Computed values

PW91 predicts that SiGeC14 in Imm2 (remark: doubtful: it includes the strain energy of another functional's geometry) has an energy of mixing from SiC7 and GeC7 in the Amm2 structure of 2.006 meV/atom.